First-principles data

Formula	Space group	Functional	Result
orthorhombic Y₃ZnTe₂	Immm	r2SCAN+rVV10	DOS at the Fermi level 0.49 per eV per atom
monoclinic KCrAs₂OSe₆	C2	r2SCAN+rVV10 shifted to the HSE06 gap	589 nm refractive index along an indicatrix axis inclined at 42° to a 2.83; refractive index at 589 nm at 32° to the c axis 3.15; RI at 589 nm (along b) 3.29
Mg5In5Sn2	C2/m	r²SCAN	ρλ along the worst axis 13.6 ×10⁻¹⁶ Ω m²
monoclinic BaPb₂SnBr₈	P2/m	r2SCAN+rVV10	valence-band separation Ev1 − Ev2 0.91 eV
La6Au2Al	Immm	r²SCAN	average La Bader charge 0.89 e; average Au Bader charge -1.79 e; average Al Bader charge -1.73 e
Ca2Zn2As3	C2/m	r²SCAN	shear modulus G 37.9 GPa; Young's modulus of elasticity 93.9 GPa; Poisson's ratio (μ) 0.24; ρ 4.76 g/cm3; bulk modulus (K) 59.6 GPa; A^U 0.41
FeNi5As	P4/mmm	r²SCAN	atomic volume 11.9 Å³/atom
Cs2OsCl2F4	Fmmm	r2SCAN+rVV10	formation energy per atom -2.23 eV per atom
hexagonal Sr₂PdAl₃	P6₃/mmc	r²SCAN	first-neighbor distance r(Al–Al) 2.74 angstrom; closest Pd–Al contact distance 2.75 angstrom; closest Sr–Al contact distance 3.30 angstrom
NaAmP2S6	P-1	r²SCAN	hole mass 8° off [11−1] 1.5 m_e; hole mass 18° off [101] 4.5 m_e; hole mass 22° off [1−10] 8.6 m_e
Ca3NbO6	R-3	r²SCAN	Ca 3d partial density of states at the Fermi level per eV per Ca atom 0.081; Nb 4d partial density of states at the Fermi level per eV per Nb atom 0.014; O 2p partial density of states at the Fermi level per eV per O atom 1.18
cubic YbHg	Pm-3m	r²SCAN	DOS at the Fermi level 0.94 per eV per atom
monoclinic Sr₂InSnO₆	P2₁/c	r²SCAN	Sr 4d partial density of states at the Fermi level per eV per Sr atom 0.057; In 5s partial density of states at the Fermi level per eV per In atom 0.006; In 5p partial density of states at the Fermi level per eV per In atom 0.010; Sn 5s partial density of states at the Fermi level per eV per Sn atom 0.003; Sn 5p partial density of states at the Fermi level per eV per Sn atom 0.007; O 2p partial density of states at the Fermi level per eV per O atom 1.05
monoclinic Li₄TlSbO₆	C2/m	HSE06	calculated band-gap energy 2.81 eV
Ni3Ir	Pmmn	r²SCAN	mean Bader basin volume V_Bader of Ni 10.1 Å3; mean Bader basin volume V_Bader of Ir 16.2 Å3
triclinic Ag₂AuSn₂	P-1	r²SCAN	real part ε1 of the complex permittivity for 633 nm light -15; absorptive part ε2 of the complex permittivity for 633 nm light 18